Calculated properties

r²SCAN predicts that Al8Ga3La3 (Immm) has a volume of 21 Å³ per atom.